Computed values

Task: estimate the HSE06+D3 result for Lu2MgAl4Te4S6 (P-3m1).
Answer: calculated band gap 2.62 eV

Task: estimate the RPBE result for the (510) face of monoclinic Ta4Ru5Rh intermetallic (C2/m).
Answer: adsorption energy of O by RPBE -2.10 eV, adsorption energy of N by RPBE -1.70 eV and adsorption energy of N less that of O by RPBE 0.40 eV

Q: What does DFT (r2SCAN) give for tetragonal FeCo2Pd3 intermetallic (P4/mmm)?
A: The shear modulus is 77 GPa and the Young's modulus is 203 GPa.

Q: What does DFT (r2SCAN) give for the (10-10) surface of Nd3BeAlSe3S4 (P63mc) (another cut)?
A: The surface energy is 0.65 J/m².